Computed values

Within DD-r²SCAN, substitutional Cu (CuSi) in diamond cubic elemental silicon in #227 (global-minimum configuration found for each charge state) (remark: the spin is unsure) is found to have a relaxation volume in charge state -1 with the Fermi level at the valence band maximum of -4.4 Å³, a relaxation volume at charge -1, Fermi level at the bottom of the conduction band of -1.7 Å³, a lowest (most negative or least positive) strain derivative of the formation energy among defect orientations, (001) biaxial tension, charge state -1, Fermi level at the valence band maximum of -115 meV/%, a maximum dE_f/dε over defect orientations for biaxial tensile strain in the (001) plane, q = -1, E$_F$ at the VBM of 109 meV/%, a lowest slope of formation energy vs. tensile strain among defect orientations, uniaxial stress along [110], charge -1, Fermi level at the valence band maximum of -54 meV/% and a strain coefficient of the formation energy (tension positive) for uniaxial loading along [110] with free lateral relaxation, most positive over orientations, charge -1, Fermi level at E$_V$ of 51 meV/%. Within DFT (r2SCAN), a substitutional P impurity at the C site next to a C monovacancy (PC–VC) in 4H-carborundum (global-minimum configuration found for each charge state) (remark: not checked against measurements) is found to have a relaxation volume in charge state -1 with the Fermi level at the valence band maximum of 10.9 Å³, a relaxation volume at charge -1, Fermi level at the bottom of the conduction band of 10.5 Å³, a linear strain dependence of the formation energy under in-plane biaxial tension on (001), defect charge -1, Fermi level pinned at the valence band edge of -140 meV/%, a lowest slope of formation energy vs. tensile strain among defect orientations, uniaxial stress along [100], charge -1, Fermi level at the valence band maximum of -184 meV/% and a strain coefficient of the formation energy (tension positive) for uniaxial loading along [100] with free lateral relaxation, most positive over orientations, charge -1, Fermi level at E$_V$ of 9 meV/%. Within DFT-PBEsol, an Ar interstitial ($\mathrm{Ar_{i}}$) in orthorhombic hafnium dioxide (HfO$_2$) in #29 (ground-state configuration along the migration path) (remark: not checked against measurements) is found to have a defect relaxation volume for q = 0 of 17.6 Å³.